Computed values

non-crystalline In–Ga–Zn oxide with [In]:[Ga]:[Zn] = 5:1:3, nearest metal to an H on metal at interstitial H (charge -1)
functional: LAK ΔSCF on r2SCAN geometries
remark: not checked against measurements; a learned potential made the glass; without the cell's charged background, about 0.2 eV higher per unit of positive charge; some sites include a lasting rearrangement of the glass; most sites probably have a lower form
site-averaged In 3d CLS (13 In sites, site BE minus mean In BE in the defect-free film): -0.22 eV
In 3d binding energy minus its mean value in the defect-free film (minimum over 13 In sites): -0.54 eV
maximum ΔEB(In 3d) over 13 In-occupied sites, referenced to the mean for In in the defect-free film: 0.07 eV
average In 3d BE shift for the 3 sites with 4 O and 1 H nearest neighbors (vs. the In mean in the defect-free film): -0.35 eV
average In 3d BE shift for the 8 sites with 5 O and 1 H nearest neighbors (vs. the In mean in the defect-free film): -0.16 eV
site-averaged Zn 2p CLS (11 Zn sites, site BE minus mean Zn BE in the defect-free film): -0.07 eV

a-In-Zn-O (cation ratio In:Zn = 1:3), In atom (with a share of the trapped electrons; neighbours O at 2.14, 2.19 and 2.22 Å; nearest metal In at 2.86 Å; 1.79 Å from the defect) at an O vacancy (charge 0; the missing O was bonded to 3 In and 1 Zn; nearest metals In at 1.8 Å, In at 2.0 Å, Zn at 2.5 Å, In at 2.7 Å and In at 3.5 Å)
functional: LAK ΔSCF on r2SCAN geometries
remark: not checked against measurements; a learned potential made the glass; it may ionize in a larger cell
XPS chemical shift ΔEb of the In 3d level relative to its mean in the defect-free film: -0.50 eV

a-In-Ga-O (cation ratio In:Ga = 2:1), metal with a share of the trapped electrons at interstitial H (charge -1; with two electrons trapped on metals)
functional: LAK ΔSCF on r2SCAN geometries
remark: not checked against measurements; a learned potential made the glass; without the cell's charged background, about 0.2 eV higher per unit of positive charge; some sites may ionize in a larger cell; some sites aren't minima in HSE06; some sites include a lasting rearrangement of the glass; most sites are probably less stable than at charge +1
site-averaged In 3d CLS (48 In sites, site BE minus mean In BE in the defect-free film): -0.45 eV
In 3d binding energy minus its mean value in the defect-free film (minimum over 48 In sites): -1.21 eV
maximum ΔEB(In 3d) over 48 In-occupied sites, referenced to the mean for In in the defect-free film: 0.11 eV
In 3d BE shift vs. the defect-free film's In mean (average of the 8 sites with 3 O as bonded neighbors): -0.56 eV
In 3d BE shift vs. the defect-free film's In mean (average of the 27 sites with 4 O as bonded neighbors): -0.43 eV
In 3d BE shift vs. the defect-free film's In mean (average of the 12 sites with 5 O as bonded neighbors): -0.39 eV

amorphous InGaZnO4, In atom (with a share of the trapped electrons; neighbours O at 2.04, 2.20, 2.23 and 2.37 Å; nearest metal Zn at 2.94 Å; 2.05 Å from the defect) at an O vacancy holding one H (charge -1; as H on metal; the missing O was bonded to 3 In and 1 Zn; nearest metals In at 1.7 Å, Zn at 1.7 Å, In at 2.1 Å, In at 2.5 Å and Ga at 3.6 Å)
functional: HSE06 ΔSCF on r2SCAN geometries
remark: not checked against measurements; a learned potential made the glass; it may ionize in a larger cell; metals trap two of the electrons, and in HSE06 such forms are almost never as stable as charge +1; without the cell's charged background, about 0.2 eV higher per unit of positive charge
XPS chemical shift ΔEb of the In 3d level relative to its mean in the defect-free film: -0.93 eV

a-In-Ga-O (cation ratio In:Ga = 1:2), In atom (with a share of the trapped electrons; neighbours O at 2.13 and 2.17 Å; nearest metal Ga at 2.98 Å; 1.79 Å from the defect) at an O vacancy (charge 0; the missing O was bonded to 2 In and 2 Ga; nearest metals In at 1.8 Å, Ga at 2.1 Å, Ga at 2.1 Å, In at 2.6 Å and Ga at 3.3 Å)
functional: HSE06 ΔSCF on r2SCAN geometries
remark: not checked against measurements; a learned potential made the glass
XPS chemical shift ΔEb of the In 3d level relative to its mean in the defect-free film: -0.34 eV

amorphous SiO2 film on amorphous InGaZnO4, In atom (bonded to 4 O at 1.98 to 2.32 Å; 2.9 Å from the defect's centre; 1.6 Å into the amorphous SiO2 from the interface) at an O vacancy with added N (charge +5; 0.5 Å into the amorphous InGaZnO4 from the interface) in a stack
functional: HSE06 ΔSCF
remark: atoms' shifts narrowly missed their lab check; one small model of the interface; includes a wider rearrangement of the stack; an unsure alignment; atoms move off their sites; the passivant doesn't stay bonded at the defect; includes this model's interface dipole
In 3d chemical shift from the average binding energy in the bulk-like region of the amorphous InGaZnO4 in the absence of the defect: 2.17 eV

amorphous In-Ga-Zn oxide (In:Ga:Zn = 3:1:1), In atom (with a share of the trapped electrons; neighbours O at 2.09, 2.12 and 2.22 Å; nearest metal Ga at 2.74 Å; 1.74 Å from the defect) at an O vacancy with one H 3.6 Å away (charge -1; as H on metal; the missing O was bonded to 3 In; the metals nearest to the vacant site are Ga at 1.7 Å, In at 1.7 Å, In at 2.3 Å, In at 3.1 Å and In at 3.1 Å)
functional: r2SCAN ΔSCF
remark: not checked against measurements; a learned potential made the glass; it may ionize in a larger cell; metals trap two of the electrons, and in HSE06 such forms are almost never as stable as charge +1; without the cell's charged background, about 0.2 eV higher per unit of positive charge
XPS chemical shift ΔEb of the In 3d level relative to its mean in the defect-free film: -0.35 eV

a-In-Zn-O (cation ratio In:Zn = 2:1), In atom (with a share of the trapped electrons; neighbours O at 2.08, 2.18, 2.24 and 2.50 Å; nearest metal In at 2.88 Å; 1.33 Å from the defect) at an O vacancy (charge 0; the missing O was bonded to 3 In; nearest metals In at 1.3 Å, In at 1.7 Å, In at 3.4 Å, Zn at 3.5 Å and In at 3.5 Å)
functional: LAK ΔSCF on r2SCAN geometries
remark: not checked against measurements; a learned potential made the glass; the structure isn't a minimum in HSE06; it may ionize in a larger cell; includes a lasting rearrangement of the glass
XPS chemical shift ΔEb of the In 3d level relative to its mean in the defect-free film: -0.85 eV

a-In-Zn-O (cation ratio In:Zn = 1:1), In atom (neighbours O at 2.11, 2.12, 2.15 and 2.15 Å; H at 1.88 Å; nearest metal In at 3.19 Å; 1.88 Å from the defect) at interstitial H (charge -1; as H on metal; nearest metals In at 1.9 Å, In at 2.0 Å, In at 2.6 Å, In at 3.2 Å and In at 3.5 Å)
functional: HSE06 ΔSCF on r2SCAN geometries
remark: not checked against measurements; a learned potential made the glass; usually not the lowest form at this charge; without the cell's charged background, about 0.2 eV higher per unit of positive charge
XPS chemical shift ΔEb of the In 3d level relative to its mean in the defect-free film: -0.04 eV

non-crystalline In–Ga–Zn oxide with [In]:[Ga]:[Zn] = 3:2:1, In atom (with a share of the trapped electrons; neighbours O at 2.21, 2.29, 2.35, 2.39 and 2.44 Å; nearest metal In at 3.02 Å; 3.25 Å from the defect) at an O vacancy holding one H (charge -1; as H on metal; the missing O was bonded to 2 In, 1 Ga and 1 Zn; nearest metals Zn at 1.8 Å, Ga at 2.0 Å, In at 2.2 Å, In at 2.6 Å and In at 3.3 Å)
functional: LAK ΔSCF on r2SCAN geometries
remark: not checked against measurements; a learned potential made the glass; it may ionize in a larger cell; metals trap two of the electrons, and in HSE06 such forms are almost never as stable as charge +1; includes a lasting rearrangement of the glass; without the cell's charged background, about 0.2 eV higher per unit of positive charge
XPS chemical shift ΔEb of the In 3d level relative to its mean in the defect-free film: -0.23 eV

non-crystalline In–Ga–Zn oxide with [In]:[Ga]:[Zn] = 2:3:1, In atom (with a share of the trapped electrons; neighbours O at 2.17, 2.21, 2.22, 2.23 and 2.30 Å; nearest metal Ga at 2.84 Å; 1.88 Å from the defect) at an O vacancy (charge 0; the missing O was bonded to 1 In and 2 Ga; nearest metals Ga at 1.5 Å, In at 1.9 Å, Ga at 2.4 Å, Ga at 3.3 Å and Ga at 3.7 Å)
functional: LAK ΔSCF on r2SCAN geometries
remark: not checked against measurements; a learned potential made the glass
XPS chemical shift ΔEb of the In 3d level relative to its mean in the defect-free film: -0.45 eV

non-crystalline In–Ga–Zn oxide with [In]:[Ga]:[Zn] = 1:2:1, In atom (neighbours O at 2.11, 2.11, 2.12, 2.14, 2.20 and 2.38 Å; nearest metal Zn at 3.03 Å), defect-free, melt-quenched sample 7
functional: HSE06 ΔSCF on r2SCAN geometries
remark: not checked against measurements; a learned potential made the glass
XPS chemical shift ΔEb of the In 3d level relative to its mean in the defect-free film: -0.40 eV

a-In-Ga-O (cation ratio In:Ga = 1:1), In atom (neighbours O at 2.04, 2.10, 2.10, 2.21, 2.30 and 2.32 Å; nearest metal Ga at 2.85 Å; 3.93 Å from the defect) at an O vacancy (charge +2; the missing O was bonded to 1 In and 2 Ga; nearest metals Ga at 1.7 Å, Ga at 1.8 Å, In at 2.1 Å, Ga at 2.9 Å and Ga at 3.2 Å)
functional: LAK ΔSCF on r2SCAN geometries
remark: not checked against measurements; a learned potential made the glass; includes a lasting rearrangement of the glass; without the cell's charged background, about 0.2 eV higher per unit of positive charge
XPS chemical shift ΔEb of the In 3d level relative to its mean in the defect-free film: -0.09 eV

amorphous-phase In2O3, In atom (neighbours O at 2.05, 2.12, 2.16, 2.18 and 2.20 Å; nearest metal In at 3.17 Å; 2.13 Å from the defect) at an O vacancy (charge +2; the missing O was bonded to 4 In; nearest metals In at 2.1 Å, In at 2.1 Å, In at 2.6 Å, In at 3.0 Å and In at 3.5 Å)
functional: r2SCAN ΔSCF
remark: not checked against measurements; a learned potential made the glass; without the cell's charged background, about 0.2 eV higher per unit of positive charge
XPS chemical shift ΔEb of the In 3d level relative to its mean in the defect-free film: 0.12 eV

amorphous In-Zn oxide (In:Zn = 5:1), In atom (neighbours O at 2.17, 2.17, 2.17, 2.18, 2.20 and 2.23 Å; nearest metal In at 3.06 Å; 3.67 Å from the defect) at an O vacancy (charge +2; the missing O was bonded to 3 In; nearest metals In at 2.3 Å, In at 2.5 Å, In at 3.0 Å, In at 3.6 Å and In at 3.7 Å)
functional: r2SCAN ΔSCF
remark: not checked against measurements; a learned potential made the glass; includes a lasting rearrangement of the glass; without the cell's charged background, about 0.2 eV higher per unit of positive charge
XPS chemical shift ΔEb of the In 3d level relative to its mean in the defect-free film: -0.13 eV

amorphous HfO2 film on amorphous InGa3Zn2O8, In atom (bonded to 4 O at 2.02 to 2.15 Å; 2.9 Å from the defect's centre; 2.5 Å into the amorphous InGa3Zn2O8 from the interface) at an O vacancy with added N (charge +4; spin moment 1 μB; at the interface) in a stack
functional: r2SCAN ΔSCF on HSE06 geometries
remark: atoms' shifts narrowly missed their lab check; one small model of the interface; the mean of any spin-split line; includes a wider rearrangement of the stack; atoms move off their sites
In 3d chemical shift from the average binding energy in the bulk-like region of the amorphous InGa3Zn2O8 in the absence of the defect: 0.70 eV